Task: estimate the r2SCAN + harmonic transition-state theory result for a threefold-coordinated Si atom with one dangling bond and three Si neighbours, near the interface between SiO2 and Si(001) (0.7 Å into the Si from interface 2, total charge +1, reaction: Si-H → bare Si + H in a nearby bond) (remark: one path at one site in one model; the products have a lower arrangement; only H's modes are counted; no tunnelling; the same calculation in HSE06 missed its lab check).
Answer: hydrogen/deuterium rate ratio of the back reaction at 125 °C 2.2 and hydrogen/deuterium rate ratio of the back reaction at 400 °C 1.7

Task: estimate the r2SCAN + harmonic transition-state theory result for a C₃≡Si• defect near the nitrided SiO2/4H-SiC interface on the (0001) and (000-1) faces (0.7 Å into the 4H-SiC from interface 1, the Si face, (0001), of 4H-SiC against nitrided SiO2, total charge 0, reaction: Si-F + H2O → Si-OH + HF) (remark: one path at one site in one model; an end point may not be fully relaxed; only H's modes are counted, with one too many at the saddle; no tunnelling; not checked against measurements).
Answer: hydrogen/deuterium rate ratio of the back reaction at 125 °C 1.8 and hydrogen/deuterium rate ratio of the back reaction at 400 °C 1.4